Na₂LaNdSe₄ [#10] by r2SCAN+rVV10 -> Bader volume averaged over Na sites 9.8 Å³, Bader volume averaged over La sites 21.8 Å³, Bader volume averaged over Nd sites 20.0 Å³, Bader volume averaged over Se sites 39.6 Å³
Zr3Co8Cu [R3m] by r2SCAN meta-GGA -> d ln μ/d ln V of the magnetic moment μ 1.42, bulk modulus −V(∂P/∂V) 163 GPa
Sr₃AtO₆ [#148] by r2SCAN meta-GGA -> orbital-resolved DOS at EF for Sr 4d (eV⁻¹ per Sr atom) 0.009, orbital-resolved DOS at EF for At 6p (eV⁻¹ per At atom) 0.00, orbital-resolved DOS at EF for O 2p (eV⁻¹ per O atom) 0.080
Ca₆RhSb₂ [#189] by r2SCAN+rVV10 -> zz component of the Rh electric-field-gradient tensor in its principal axis system 3.94 ×10²¹ V/m², Rh-site field-gradient asymmetry parameter 0.00, zz component of the Sb electric-field-gradient tensor in its principal axis system -1.54 ×10²¹ V/m², Sb-site field-gradient asymmetry parameter 0.00, absolute value of the nuclear quadrupole coupling constant of antimony 20.2 MHz, highest Sb NQR frequency 6.07 MHz
Ti₃Ir₄In [#123] by r2SCAN meta-GGA -> ρλ figure of merit along the worst transport axis 24.8 ×10⁻¹⁶ Ω m²
C₁₂H₁₀Cl₂HgN₄ [#2] by r2SCAN+rVV10 -> energy above hull (E_hull) 284 meV per atom, atomization energy per atom 4.82 eV/atom, density 2.43 g/cm³, ΔEf with SOC -0.047 eV/atom
Na₂PbGeBr₆ [#146] by r2SCAN+rVV10 shifted to the HSE06 gap -> lowest photon energy with direct absorption coefficient α_dir ≥ 1 μm⁻¹ 3.03 eV, calculated absorption onset energy minus bandgap 0.05 eV, lowest photon energy with direct absorption coefficient α_dir ≥ 10 μm⁻¹ 3.49 eV, α at 589 nm (direct transitions only) 0.00 per μm, ideal solar cell efficiency η (thickness L = 0.5 μm, direct absorption) 4.1 %
C2H3O3PPb [R-3] by r2SCAN+rVV10 -> average Pb Bader charge 1.50 e, average H Bader charge 0.05 e, average C Bader charge -0.40 e, average P Bader charge 3.70 e, average O Bader charge -1.52 e
LaPt₆Ge₃Si [#187] by r2SCAN meta-GGA -> Ge 4s electron count per atom (filled states) 1.4, mean energy of the filled germanium 4s states measured from the Fermi level -9.82 eV, Ge 4p electron count per atom (filled states) 2.7, mean energy of the filled germanium 4p states measured from the Fermi level -4.76 eV, Si 3p electron count per atom (filled states) 2.9, mean energy of the filled silicon 3p states measured from the Fermi level -5.43 eV
Mg₃NiPd₂Ga₃ [#189] by r2SCAN meta-GGA -> zz component of the Mg electric-field-gradient tensor in its principal axis system -0.74 ×10²¹ V/m², Mg-site field-gradient asymmetry parameter 0.24, absolute value of the nuclear quadrupole coupling constant of magnesium 3.55 MHz, highest Mg NQR frequency 1.05 MHz, zz component of the Ni electric-field-gradient tensor in its principal axis system 3.35 ×10²¹ V/m², Ni-site field-gradient asymmetry parameter 0.00
TlBiP₂S₆ [#4] by r2SCAN shifted to the HSE06 gap -> calculated absorption onset energy minus bandgap 0.19 eV, lowest photon energy with direct absorption coefficient α_dir ≥ 10 μm⁻¹ 3.09 eV, α at 589 nm (direct transitions only) 0.00 per μm, ideal solar cell efficiency η (thickness L = 0.5 μm, direct absorption) 6.6 %
Zr3PSe3 [P21/m] by r2SCAN meta-GGA -> shear modulus 47.2 GPa, tensile modulus 116 GPa, Poisson's coefficient ν 0.23, density 5.76 g/cm³, bulk modulus −V(∂P/∂V) 72.5 GPa, universal anisotropy factor AU 0.65